DFT results

With MACE-MPA-0 (machine-learned potential), we obtain for Zr2Ni12Si7 (#147) (remark: without LO-TO splitting) an ω_max(Γ) of 355 cm^-1.
With MACE-MPA-0 (machine-learned potential), we obtain for TaCrPt6 (#187) (remark: without LO-TO splitting) an ω_max(Γ) of 180 cm^-1.
With PET-OMat-S (machine-learned potential), we obtain for Ta4MgC2As (#187) (remark: without LO-TO splitting) an ω_max(Γ) of 652 cm^-1.
With PET-MAD-S 1.6 (machine-learned potential), we obtain for Sc4C2SbAs (#187) (remark: without LO-TO splitting) an ω_max(Γ) of 522 cm^-1.
Calculations on In2GaPAs2 (#44) with DFT-PBEsol (remark: without LO-TO splitting) yield an ω_max(Γ) of 319 cm^-1.
Calculations on Mn2Co4AlSi (#166) with PET-OMat-S (machine-learned potential) (remark: without LO-TO splitting) yield an ω_max(Γ) of 346 cm^-1.
With rVV10, we obtain for AtBr2F (#36) (remark: without LO-TO splitting) an ω_max(Γ) of 423 cm^-1.
With GFN1-xTB (tight binding), we obtain for Ga3AlBP5 (R3m) (remark: without LO-TO splitting) an ω_max(Γ) of 650 cm^-1.
With MACE-MPA-0 (machine-learned potential), we obtain for MgCo2Cd (#123) (remark: not the ground state; without LO-TO splitting) an ω_max(Γ) of 287 cm^-1.
Calculations on Hg4Zn3Se2Te5 (R3m) with PET-OMat-S (machine-learned potential) (remark: without LO-TO splitting) yield an ω_max(Γ) of 201 cm^-1.
With DFT-PBEsol, we obtain for Lu2ScAlO6 (C2/m) (remark: without LO-TO splitting) an ω_max(Γ) of 722 cm^-1.
With DFT-r2SCAN, we obtain for Ba2CdSeO6 (#225) (remark: without LO-TO splitting) an ω_max(Γ) of 696 cm^-1.
With PET-OMAD-S (machine-learned potential), we obtain for HfNb2N (P4/nmm) (remark: without LO-TO splitting) an ω_max(Γ) of 527 cm^-1.
Calculations on Bi2CN2O2 (#194) with DFT-PBEsol (remark: without LO-TO splitting) yield an ω_max(Γ) of 2173 cm^-1.
Calculations on TlAu2Sb (#123) with SevenNet-l3i5 (machine-learned potential) (remark: without LO-TO splitting) yield an ω_max(Γ) of 102 cm^-1.
Calculations on Mo7Co6 (R-3m) with MACE-MPA-0 (machine-learned potential) (remark: without LO-TO splitting) yield an ω_max(Γ) of 281 cm^-1.
With DFT-HSE06, we obtain for L12 TiPd3 (Pm-3m) (+2.4% biaxial strain in the (111) plane, other dimensions held) (remark: without LO-TO splitting) an ω_max(Γ) of 203 cm^-1.
Calculations on Be4FeSn (#216) with AM05 (remark: without LO-TO splitting) yield an ω_max(Γ) of 759 cm^-1.
Calculations on WNi7 (#187) with MACE-MPA-0 (machine-learned potential) (remark: without LO-TO splitting) yield an ω_max(Γ) of 258 cm^-1.
With PET-OMat-S (machine-learned potential), we obtain for HfMnCoRh (#216) (remark: without LO-TO splitting) an ω_max(Γ) of 202 cm^-1.
With DFT-PBEsol, we obtain for CdZnSeTe (#160) (on the lattice of MgZnSeTe) (remark: without LO-TO splitting) an ω_max(Γ) of 192 cm^-1.
With DFT-r2SCAN, we obtain for Nb5Pt (#12) (remark: without LO-TO splitting) an ω_max(Γ) of 244 cm^-1.
Calculations on C14H8S6 (P21/c) (at 4 GPa) with r2SCAN+D3(BJ) (remark: without LO-TO splitting) yield an ω_max(Γ) of 3323 cm^-1.
With DFT-PBEsol, we obtain for Ag2ZnSnSe3Te (#8) (remark: without LO-TO splitting) an ω_max(Γ) of 216 cm^-1.